Computed values

compound	symmetry	case	method	remark	density of states within about 0.4 eV of the Fermi level [states/eV per atom]
La₄Al₃O₁₀	I4/mmm, No. 139	C on the O site (C_O) (site 3 of 4), 10% C-doped	HSE	-	0.120
RuCu₃O₆	R3̄, No. 148	Mn on the Ru site (Mn_Ru) (site 1 of 2), 1/4 substitution	r²SCAN	doubtful: the average over energy may be far from the value at the Fermi level itself, and can even change the other way	0.394
MgRuRhSi	F4̄3m, No. 216	-	HSE	-	0.223
BaPtN	P4₂/mmc, No. 131	neutral Pt vacancy (V_Pt), 24-atom supercell	GGA-PBEsol	-	0.436